Calculated properties

Hg2SbBr [P3m1] was studied in DFT (PBE), where its crystal density equals 7.650 g/cc, its avg. NN distance rNN equals 2.872 Å, its a equals 4.425 Å, its c-axis lattice parameter equals 7.716 Å and its ⟨d⟩ from the Sb site to its 6 NNs equals 2.977 Å.
HfGe2SiO8 [Pmm2] was studied in PBE+D3(BJ), where its crystal density equals 6.081 g/cc, its avg. NN distance rNN equals 1.845 Å, its a equals 2.962 Å, its b equals 3.610 Å, its c-axis lattice parameter equals 12.26 Å and its ⟨d⟩ from the Si site to its 4 NNs equals 1.799 Å.
Within DFT (PBEsol), CrRu4NbN6 [P-3m1] is found to have a crystal density of 9.242 g/cc, an avg. NN distance rNN of 2.081 Å, an a of 3.165 Å, a c-axis lattice parameter of 13.11 Å and a ⟨d⟩ from the Ru site to its 6 NNs of 2.128 Å.
Within DFT (PBEsol), In3B2As5 [R3m] is found to have a crystal density of 5.573 g/cc, an avg. NN distance rNN of 2.328 Å, an a of 3.925 Å, a c-axis lattice parameter of 49.63 Å and a ⟨d⟩ from the In site to its 4 NNs of 2.554 Å.
Within DFT (PBEsol), PdNi3Ge2Si2 [Pm] is found to have a crystal density of 7.623 g/cc, an avg. NN distance rNN of 2.335 Å, an a of 5.384 Å, a b of 3.387 Å, a c-axis lattice parameter of 5.781 Å and an angle between the a and c axes of the conventional cell of 90.09 deg.
Within DFT (PBEsol), PbHgSeTe [P3m1] is found to have a crystal density of 7.110 g/cc, an avg. NN distance rNN of 2.810 Å, an a of 4.378 Å, a c-axis lattice parameter of 8.642 Å and a ⟨d⟩ from the Pb site to its 4 NNs of 3.088 Å.
AgLi7O4 [Cm] was studied in DFT (PBEsol), where its crystal density equals 3.327 g/cc, its avg. NN distance rNN equals 1.952 Å, its a equals 11.97 Å, its b equals 3.248 Å, its c-axis lattice parameter equals 5.741 Å and its angle between the a and c axes of the conventional cell equals 99.73 deg.
Ag3Mo [Fm-3m] was studied in DFT (PBE) (remark: not the ground state), where its crystal density equals 10.09 g/cc, its avg. NN distance rNN equals 2.820 Å, its a equals 6.512 Å and its ⟨d⟩ from the Ag site to its 8 NNs equals 2.820 Å.